Simulation summary

crystal & system & method & remark & result \\
\hline
amorphous SiOCN with 11% H (modelled as Si40O40N18C10H14) & reaction Si-O + HCl → Si-Cl + H-O of one molecule with one Si-O bond, at one 1.62 Å bond picked for a low transition state, with the attacked Si bonded to 3 O and 1 N, and the leaving O to 2 Si at an angle of 111° to the bond & PBE0-D3(BJ) on r2SCAN+rVV10 geometries & the glass is a bond-switching model; the attacked bond doesn't fully break & computed band gap Eg at Γ for the transition structure 6.43 eV; computed Eg (supercell, Γ, product state) 6.50 eV \\
amorphous GeSe & reaction Ge-Se + CH3OH → Ge-OCH3 + H-Se of one molecule with one Ge-Se bond, at one 2.36 Å bond picked for a low transition state, with the attacked Ge bonded to 4 Se, and the leaving Se to 2 Ge at an angle of 97° to the bond & PBE0-D3(BJ) on r2SCAN+rVV10 geometries & a learned potential made the glass; a higher saddle may lie on the way & computed band gap Eg at Γ for the transition structure 2.02 eV \\